| Compound | Case | Theory | Remark | Kinetic energy left in the outward centre-of-mass motion of HfF4 once free of the surface, estimated for a recoil of 16.89 eV [eV] | Kinetic energy left in the outward centre-of-mass motion of HfF4 once free of the surface, estimated for a recoil of 17.57 eV [eV] | Kinetic energy left in the outward centre-of-mass motion of HfF4 once free of the surface, estimated for a recoil of 19.02 eV [eV] | Kinetic energy left in the outward centre-of-mass motion of HfF4 once free of the surface, estimated for a recoil of 31.7 eV [eV] |
|---|---|---|---|---|---|---|---|
| rearranged form of amorphous HfO2 with F, then modified (O replaced by 2 F: 3.3 per nm²) | recoil ejection of HfF from the surface, COM kick to HfF along the outward normal, 6 Hf-F bonds to slab, group's Hf at depth 1.82 Å from topmost atom, A_cell = 1.19 nm², T = 0 K | r2SCAN molecular dynamics | not checked against measurements; a learned potential made the glass | 5.12 | 6.04 | 7.55 | 17.76 |